Calculated properties

* Sc6Ga2CN (space group Fm-3m): r2SCAN elastic modulus c11 251 GPa, elastic modulus c12 44.2 GPa, elastic modulus c44 89.2 GPa
* Sr3Mn2ZrO9 (space group P-3m1): r²SCAN+U elastic modulus c11 332 GPa, elastic modulus c12 101 GPa, elastic modulus c13 105 GPa, elastic modulus c33 307 GPa, elastic modulus c44 121 GPa, elastic modulus c14 -5.5 GPa
* Mg3IrPt2In3 (space group P-62m): r2SCAN elastic modulus c11 176 GPa, elastic modulus c12 108 GPa, elastic modulus c13 93.2 GPa, elastic modulus c33 67.9 GPa, elastic modulus c44 49.2 GPa
* monoclinic V₂WMoC₃ (space group Cm, #8): r2SCAN elastic modulus c46 2.1 GPa
* orthorhombic GaZr₆N₄ (space group Cmcm, #63): r2SCAN elastic modulus c44 97.7 GPa, elastic modulus c55 122 GPa, elastic modulus c66 146 GPa
* trigonal CaV₂O₆ (space group P3̄1m, #162): r2SCAN elastic modulus c11 260 GPa, elastic modulus c12 142 GPa, elastic modulus c13 66.6 GPa, elastic modulus c33 132 GPa, elastic modulus c44 44.0 GPa, elastic modulus c15 27.3 GPa
* monoclinic Sc₂Mo (space group C2/m, #12): r2SCAN elastic modulus c11 143 GPa, elastic modulus c12 48.0 GPa, elastic modulus c13 50.1 GPa, elastic modulus c22 168 GPa, elastic modulus c23 49.8 GPa, elastic modulus c33 128 GPa
* AgTe (space group C2/m): r²SCAN+rVV10 elastic modulus c11 89.1 GPa, elastic modulus c12 30.5 GPa, elastic modulus c13 25.7 GPa, elastic modulus c22 117 GPa, elastic modulus c23 11.8 GPa, elastic modulus c33 45.8 GPa
* monoclinic Ca₂MnVO₇ (space group Cm, #8): r²SCAN+U elastic modulus c46 18.4 GPa
* monoclinic Na₂In₂SiS₆ (space group Cc, #9): r2SCAN elastic modulus c46 0.4 GPa
* MgTeO4 (space group P21/c): r2SCAN elastic modulus c46 -43.9 GPa
* orthorhombic LaAu₂In (space group Pmmn, #59): r2SCAN elastic modulus c11 125 GPa, elastic modulus c12 73.3 GPa, elastic modulus c13 74.4 GPa, elastic modulus c22 106 GPa, elastic modulus c23 58.8 GPa, elastic modulus c33 78.0 GPa
* CaSnSe2 (space group P4/mmm): r²SCAN+rVV10 elastic modulus c11 98.9 GPa, elastic modulus c12 50.3 GPa, elastic modulus c13 16.1 GPa, elastic modulus c33 133 GPa, elastic modulus c44 17.9 GPa, elastic modulus c66 59.0 GPa
* AgCuFeO4 (space group C2/m): r²SCAN+U elastic modulus c46 12.1 GPa
* rhombohedral Th₃Pt₄ (space group R3̄, #148): r2SCAN elastic modulus c11 163 GPa, elastic modulus c12 115 GPa, elastic modulus c13 122 GPa, elastic modulus c33 183 GPa, elastic modulus c44 35.5 GPa, elastic modulus c14 2.6 GPa
* triclinic CuVF₆ (space group P1̄, #2): r2SCAN elastic modulus c44 34.3 GPa, elastic modulus c55 51.7 GPa, elastic modulus c66 32.2 GPa, elastic modulus c14 -17.9 GPa, elastic modulus c15 -3.8 GPa, elastic modulus c16 -4.1 GPa
* orthorhombic Rh₂SnP (space group Pmmn, #59): r2SCAN elastic modulus c44 51.9 GPa, elastic modulus c55 35.7 GPa, elastic modulus c66 85.3 GPa
* monoclinic WSb₂O₆ (space group P2₁, #4): r2SCAN elastic modulus c11 141 GPa, elastic modulus c12 21.3 GPa, elastic modulus c13 14.2 GPa, elastic modulus c22 82.9 GPa, elastic modulus c23 38.7 GPa, elastic modulus c33 126 GPa
* tetragonal Sr₂MgF₆ (space group I4/mmm, #139): r2SCAN elastic modulus c11 162 GPa, elastic modulus c12 25.2 GPa, elastic modulus c13 48.4 GPa, elastic modulus c33 92.7 GPa, elastic modulus c44 27.2 GPa, elastic modulus c66 30.5 GPa
* cubic PoO₂ (space group Fm3̄m, #225): r2SCAN elastic modulus c11 358 GPa, elastic modulus c12 98.1 GPa, elastic modulus c44 61.4 GPa
* Sn2SF2 (space group C2/m): r²SCAN+rVV10 elastic modulus c46 1.6 GPa
* orthorhombic Sr₂Cu₂Sn (space group Immm, #71): r2SCAN elastic modulus c11 90.9 GPa, elastic modulus c12 31.4 GPa, elastic modulus c13 31.5 GPa, elastic modulus c22 70.7 GPa, elastic modulus c23 35.6 GPa, elastic modulus c33 72.6 GPa
* orthorhombic HfNb₄In (space group Cmmm, #65): r2SCAN elastic modulus c44 48.7 GPa, elastic modulus c55 53.4 GPa, elastic modulus c66 66.5 GPa
* ramsdellite TiO₂ (space group Pnma, #62): r2SCAN elastic modulus c44 52.9 GPa, elastic modulus c55 41.5 GPa, elastic modulus c66 98.3 GPa